Simulation summary

When HoNiGa₂ [Cmcm] is calculated with r²SCAN, the elastic shear modulus is 57.7 GPa, the Young's modulus of elasticity is 146 GPa, the transverse contraction ratio is 0.27, the density is 8.99 g cm⁻³, the bulk modulus B is 102 GPa and the universal anisotropy index A^U is 0.77. When La₂AuZnGe₂ [Pmm2] is calculated with r²SCAN, the elastic shear modulus is 49.6 GPa, the Young's modulus of elasticity is 124 GPa, the transverse contraction ratio is 0.25, the density is 7.99 g cm⁻³, the bulk modulus B is 80.1 GPa and the universal anisotropy index A^U is 0.12.